Formula, Space group, experiment, Functional, Computed band gap [eV]
ordered AlP0.5Sb0.5, "R3m, no. 160", -, HSE06 hybrid DFT, 1.0
Hg1 S1, "P42/mnm, no. 136", "Hg1 S1 (α (cinnabar), P3121): band gap 2.03 eV (298 K, direct)", PBEsol+D3(BJ), 0.0